First-principles data

Pb2ZrSnO6 [P4mm], on the lattice of Pb2ZrTiO6
functional: HSE06
calculated band gap: 3.54 eV

Cu2ZnSnSe4 [I-42m], at 6 GPa
functional: MACE-MPA-0 (machine-learned potential)
lowest optical phonon at the zone centre (negative if imaginary): 44.57 cm⁻¹

L12 FeCu3
functional: EAM (force field)
remark: not the ground state; without LO-TO splitting
highest zone-center phonon frequency: 273 cm⁻¹

Cu2MgHfO4 [P-3m1, #164]
functional: MACE-MPA-0 (machine-learned potential)
volume: 13.2 Å³ per atom